First-principles data

compound, space group, case, method, remark, isotropic ²⁹Si hyperfine coupling a [MHz], axial ²⁹Si hyperfine coupling b (A∥ = a + 2b) [MHz]
α-quartz SiO2, P3221, "vacancy of Si, charge -1, spin 1/2, about C1 symmetry, nucleus: Si with 4 O at 1.61 to 1.64 Å, 1.64 Å from the atom with the most spin", r2SCAN on HSE06 geometries, this charge is never the stable one; the isotropic part lacks core polarization, 39.4, -1.01